First-principles data

uncoated rutile-phase SnO2(110), ordered monolayer of the carboxylic acid C13H23F3O2 (R-COOH → RCOO* + H*, R = 12,12,12-trifluorododecyl, H* on a surface anion), 3.11 molecules per square nanometre, with 2 in the computational cell / optB88-vdW on rev-vdW-DF2 geometries (remark: not checked against measurements; sensitive to the slab's thickness) / reaction energy per molecule (from the uncoated surface and the gas, negative if favourable): -3.78 eV